First-principles data

Calculations on Y,Gd-codoped polar orthorhombic (Pca2_1) HfO₂ with Y on 6.25% and Gd on 6.25% of the cation sites and compensating vacancies on 3.12% of the O sites (σ = 0, Hf₂₈Y₂Gd₂O₆₂ SQS (one configuration), homogeneous P reversal through P4_2/nmc) with r2SCAN+rVV10 yield a mean travel of the anions relative to the cations of 0.417 Å and an effective charge of an anion over its travel of -1.99 e.